First-principles data

Sr on Ag's site in Ag2In2SeS3 in C2 was studied in DFT-HSE06, where its transition level above valence band (+1/0) equals 1.33 eV and its transition level below conduction band (+1/0) equals 0.02 eV.

CCoLa₂ (0 0 1) in Immm, orthorhombic (top layer La, then CoC) was studied in r2SCAN+rVV10, where its surface energy equals 0.60 J/m².

BrSeTa in C2/m, monoclinic was studied in DFT-HSE06, where its calculated layer band gap equals 0.30 eV.

Within DFT-r2SCAN, B₃H₃O₇Zn (0 1 0) in P2₁/c, monoclinic (top layer B, then OH) is found to have a surface energy of 0.43 J/m².